Compound	Symmetry	Case	Method	Theoretical band gap [eV]	expt.
monoclinic Pb7Bi4Se13	C2/m	r2SCAN+rVV10 optimized structure	PBEsol with ACBN0's U's	0.9	band gap = 0.29 eV (monoclinic)
vacancy-ordered double perovskite Rb2SnBr6	-	r2SCAN+rVV10 optimized structure	G0W0@r2SCAN	3.5	-